Simulation summary

[r²SCAN] CaSn(PO4)2 (C2/m): bulk modulus B = 78 GPa
[r²SCAN] Na2ZnGeO4 (Pc): bulk modulus B = 78 GPa
[r²SCAN] Ti2V3CrB2C4 (Amm2): bulk modulus B = 259 GPa
[r²SCAN] CsAcTa2O7 (P4/mmm): bulk modulus B = 86 GPa
[r²SCAN] Hf12Re3Os6Ag5 (Cmmm): bulk modulus B = 190 GPa
[r2SCAN+U] Ni4PtO6 (Fddd): bulk modulus B = 171 GPa
[r²SCAN] Sn3GeO8 (P2/m): bulk modulus B = 217 GPa
[r²SCAN] Pd2TlPb3 (Fmm2): bulk modulus B = 71 GPa
[r²SCAN] kyawthuite (BiSbO4): bulk modulus B = 99 GPa
[PBEsol] Pr6Y17Mg4Pt7 (P63mc): bulk modulus B = 59 GPa
[r2SCAN+rVV10] K2Ag8MnAl5F28 (P4/m): bulk modulus B = 62 GPa
[r²SCAN] Mg3Ni2 (P21/m): bulk modulus B = 71 GPa
[r2SCAN+U] trigonal HfMo2O8 (P-31c): bulk modulus B = 21 GPa
[r²SCAN] CuNbO3 (C2/m): bulk modulus B = 52 GPa
[r²SCAN] YPd2 (Fd-3m): bulk modulus B = 131 GPa
[r2SCAN+rVV10] ZnSi2CN2 (P6_3mc): bulk modulus B = 216 GPa
[r²SCAN] ScTaC2 (Fd-3m): bulk modulus B = 245 GPa
[r²SCAN] Ba3TiS5 (I4/mcm): bulk modulus B = 42 GPa
[r²SCAN] Ni4In2RhRuO12 (P1): bulk modulus B = 186 GPa
[r²SCAN] Cs3VO3(O2) (Cm): bulk modulus B = 25 GPa
[PBEsol] LuTiSi (P4/nmm): bulk modulus B = 103 GPa
[r²SCAN] NaBaBi (P-62m): bulk modulus B = 26 GPa
[r2SCAN+rVV10] Fr2HgO2 (I4/mmm): bulk modulus B = 27 GPa
[r²SCAN] Ca5Ir2ICl (Aea2): bulk modulus B = 25 GPa
[r²SCAN] Ti4Hg2C3 (P-3m1): bulk modulus B = 150 GPa
[r²SCAN] AlVO4 (Cmcm): bulk modulus B = 122 GPa
[r²SCAN] Ba4RhPt3Si3Sb (R3): bulk modulus B = 73 GPa
[r2SCAN+rVV10] Sr3Pt2 (R-3): bulk modulus B = 41 GPa
[r²SCAN] Fe8Co16Sn7P (Fm-3m): bulk modulus B = 184 GPa
[r2SCAN+rVV10] Sn3(SO4)2(SeO4)4 (P-3): bulk modulus B = 38 GPa
[r²SCAN] NaTl4Nb3O14 (R-3m): bulk modulus B = 148 GPa
[r²SCAN] Bi5Ir2O12 (C2/m): bulk modulus B = 121 GPa